First-principles data

| Formula | Space group | Theory | Result | lab value |
|---|---|---|---|---|
| NaSbS2 | Fd-3m | DFT-r2SCAN | E_form -0.74 eV per atom | - |
| PdBe₂ | Pnma, no. 62 | DFT-r2SCAN | atomic volume 10.1 A^3/atom | - |
| Li₄Mn₂AgAs₃ | Imm2, no. 44 | DFT-HSE06 | calculated smallest valence-to-conduction band separation at the same k-point 1.62 eV; calculated density 4.49 g/cm³ | - |
| Tl₂HgTe₂ | P2₁/c, no. 14 | DFT-HSE06 | calculated smallest valence-to-conduction band separation at the same k-point 1.08 eV | - |
| nitrate of soda (NaNO₃) | P6₃/m, no. 176 | DFT-r2SCAN | E_form -0.95 eV per atom | NaNO3 (R-3c): formation enthalpy = -467.9 kJ/mol (298 K) |
| UTaO₅ | P222₁, no. 17 | r2SCAN+rVV10 | atomic volume 14.0 A^3/atom | - |
| KNiCoF₆ | P4mm, no. 99 | r2SCAN+U | calculated smallest valence-to-conduction band separation at the same k-point 1.24 eV | - |
| ZrI₂Cl₂ | P2/m, no. 10 | DFT-PBE | magnetization M 0.00 μB per atom | - |
| Li2Mn3CrO8 | C2/m | DFT-r2SCAN | calculated smallest valence-to-conduction band separation at the same k-point 0.91 eV | - |
| K₂NaFeO₂ | Ibam, no. 72 | DFT-r2SCAN | largest site-resolved magnetic moment 2.55 μB; magnetic polarization J 0.00 T; min(E_non-FM) − EFM -59 meV per magnetic atom | - |
| CsCl-type ZrOs | - | DFT-r2SCAN | calculated density 13.33 g/cm³; cohesive energy 7.53 eV per atom; electronic density of states at the Fermi level N(EF) 0.18 per eV per atom | - |
| Li₅V₂Mo₃O₁₀ | P1, no. 1 | r2SCAN+U+rVV10 | largest site-resolved magnetic moment 1.67 μB; magnetic polarization J 0.00 T; min(E_non-FM) − EFM -197 meV per magnetic atom | - |